{"compound": "gamma-indium(II) selenide", "space_group": "R3m", "system": "H interstitial", "method": "HSE", "distance from the H atom to its nearest neighbour, In (charge +1) [Å]": 1.85}
{"compound": "Al7InN8", "space_group": "Cm", "system": "H substitutional on N, at the 4b lattice site of an ordered alloy, surrounded by 3 aluminum and 1 indium atoms averaging 1.92 Å from the site", "method": "DD-RSH-CAM", "distance from the H atom to its nearest neighbour, In (charge +2) [Å]": 1.99, "displacement of the H atom from the lattice site (charge +2) [Å]": 0.10, "distance from the H atom to its nearest neighbour, Al (charge 0) [Å]": 1.66, "displacement of the H atom from the lattice site (charge 0) [Å]": 1.31, "distance from the H atom to its nearest neighbour, Al (charge -1) [Å]": 1.66, "displacement of the H atom from the lattice site (charge -1) [Å]": 1.44}
{"compound": "AsIn4P3", "space_group": "P-43m", "system": "H substitutional on P, atomically ordered alloy", "method": "HSE", "distance from the H atom to its nearest neighbour, In (charge +2) [Å]": 2.03, "displacement of the H atom from the lattice site (charge +2) [Å]": 1.01}
{"compound": "wurtzite InN", "space_group": "P63mc", "system": "H on N's site", "method": "DD-RSH-CAM", "distance from the H atom to its nearest neighbour, In (charge +2) [Å]": 2.26, "displacement of the H atom from the lattice site (charge +2) [Å]": 0.08}